First-principles data

crystal & symmetry & case & theory & remark & result \\
\hline
ordered Ta$_{0.25}$Nb$_{0.75}$N & P$\bar{6}$m2, hexagonal & +0.75% uniaxial deformation along [0001] & PET-OMAD-S (machine-learned potential) & - & energy relative to the unstrained cell 1.099 meV/atom; uniaxial stress, positive in tension 4.508 GPa \\
zinc oxide (ZnO) & P4/mmm, tetragonal & biaxially strained by +2.4% in the (001) plane, cell otherwise fixed & LDA & - & energy relative to the unstrained cell 24.79 meV/atom \\
4H-ZnSe & P63mc & +3.6% biaxial strain in the (0001) plane & SevenNet-0 (machine-learned potential) & - & energy relative to the unstrained cell 19.73 meV/atom; mean in-plane stress, positive in tension 3.530 GPa \\
ordered Mg$_{0.75}$Zn$_{0.25}$S$_{0.5}$Se$_{0.5}$ & I4/mmm, tetragonal & +2.25% uniaxial deformation along [100] & MACE-MPA-0 (machine-learned potential) & - & energy relative to the unstrained cell 2.957 meV/atom; uniaxial stress, positive in tension 2.145 GPa \\
rock-salt lanthanum arsenide & - & -3% (001) biaxial strain & MACE-MPA-0 (machine-learned potential) & - & energy relative to the unstrained cell 29.54 meV/atom; mean in-plane stress, positive in tension -5.681 GPa \\
Zn$_2$As$_3$I & C2/c, monoclinic & +1.5% [010] uniaxial strain, lateral dimensions fixed & GGA-PBE & - & energy relative to the unstrained cell 1.088 meV/atom; uniaxial stress, positive in tension 1.095 GPa \\
ZrSnSSe$_3$ & P3m1, trigonal & +1.2% (0001) biaxial strain & SevenNet-l3i5+D3(BJ) (machine-learned potential) & - & energy relative to the unstrained cell 2.525 meV/atom; mean in-plane stress, positive in tension 1.353 GPa \\
BiMn2ScO6 & R3 & -2.4% biaxial strain in the (0001) plane & MACE-MPA-0 (machine-learned potential) & - & energy relative to the unstrained cell 12.09 meV/atom; mean in-plane stress, positive in tension -6.654 GPa \\
YScAlN$_3$ & P3m1, trigonal & biaxially strained by -2.4% in the (10$\bar{1}$0) plane, cell otherwise fixed & GGA-PBEsol & - & energy relative to the unstrained cell 21.93 meV/atom; mean in-plane stress, positive in tension -13.44 GPa \\
SrHfCu$_{10}$ & P6/mmm, hexagonal & +0.75% (10$\bar{1}$0) biaxial strain & SevenNet-l3i5 (machine-learned potential) & - & energy relative to the unstrained cell 0.813 meV/atom; mean in-plane stress, positive in tension 1.141 GPa \\
rock-salt tantalum carbide & Fm$\bar{3}$m, cubic & +1.5% uniaxial deformation along [111] & LDA & doubtful: it includes the strain energy of another functional's geometry & energy relative to the unstrained cell 6.517 meV/atom \\
ordered In$_{0.5}$Ga$_{0.5}$As$_{0.5}$Sb$_{0.5}$ & Pmm2, orthorhombic & biaxially strained by +3% in the (001) plane, cell otherwise fixed & LAK & - & energy relative to the unstrained cell 16.80 meV/atom; mean in-plane stress, positive in tension 2.753 GPa \\
Al3NPAs & P3m1 & -1% biaxial strain in the (0001) plane & MACE-MPA-0 (machine-learned potential) & - & energy relative to the unstrained cell 1.714 meV/atom; mean in-plane stress, positive in tension -1.560 GPa \\
TiNbAlC & P-6m2 & -0.8% biaxial strain in the (0001) plane & PET-OMAD-S (machine-learned potential) & - & energy relative to the unstrained cell 1.754 meV/atom; mean in-plane stress, positive in tension -2.536 GPa \\
IrPtGeSi & Pm, monoclinic & +3% (001) biaxial strain & PET-OMAD-S (machine-learned potential) & - & energy relative to the unstrained cell 23.01 meV/atom; mean in-plane stress, positive in tension 7.720 GPa \\
Zn3S2Se & P3m1 & -4.5% biaxial strain in the (0001) plane & GGA-PBEsol & - & energy relative to the unstrained cell 42.23 meV/atom; mean in-plane stress, positive in tension -7.509 GPa \\
ordered W$_{0.5}$Mo$_{0.5}$N & P6$_3$/mmc, hexagonal & +3% (0001) biaxial strain & r²SCAN & doubtful & energy relative to the unstrained cell 39.60 meV/atom \\
H-phase Ti$_2$AlN & - & +0.5% (10$\bar{1}$0) biaxial strain & SevenNet-0 (machine-learned potential) & - & energy relative to the unstrained cell 0.450 meV/atom; mean in-plane stress, positive in tension 1.077 GPa \\
In3GaAs4 & R3m & +1.2% uniaxial strain along [0001] & PET-OMAD-S (machine-learned potential) & - & energy relative to the unstrained cell 1.118 meV/atom; uniaxial stress, positive in tension 1.090 GPa \\
MgCd2Zn3O6 & P3m1 & -1% biaxial strain in the (0001) plane & LDA & - & energy relative to the unstrained cell 1.433 meV/atom; mean in-plane stress, positive in tension -1.740 GPa \\
trigonal Te & P3121 & +1% biaxial strain in the (0001) plane & CHGNet 0.3.0 (machine-learned potential) & doubtful: it relaxed to a cell whose proportions differ from the given one's by over 8% & energy relative to the unstrained cell 0.167 meV/atom; mean in-plane stress, positive in tension 0.068 GPa \\
K$_8$LiAlP$_4$ & C2/m, monoclinic & +1.5% (010) biaxial strain & GGA-PBE & - & energy relative to the unstrained cell 1.314 meV/atom; mean in-plane stress, positive in tension 0.408 GPa \\
ordered Ta$_{0.2}$Nb$_{0.8}$N & Amm2, orthorhombic & +2.4% (010) biaxial strain & MACE-MPA-0 (machine-learned potential) & - & energy relative to the unstrained cell 28.03 meV/atom; mean in-plane stress, positive in tension 16.50 GPa \\
Ru$_2$Pt$_2$GeSi$_3$ & No. 6 & (001) biaxial strain, ε = -1.5% & r²SCAN & - & energy relative to the unstrained cell 7.035 meV/atom; mean in-plane stress, positive in tension -5.237 GPa \\